| crystal | space group | functional | result |
|---|---|---|---|
| PON | R32 | r2SCAN, static, by perturbation theory | largest zero-frequency second-harmonic coefficient d for co-polarized fields 1.51 pm/V; static powder d_eff 1.04 pm/V |
| WSeS | P-3m1, #164 | r2SCAN+D4 | mass density 8.38 g/cm^3; energy above the convex hull of competing phases 13 meV/atom |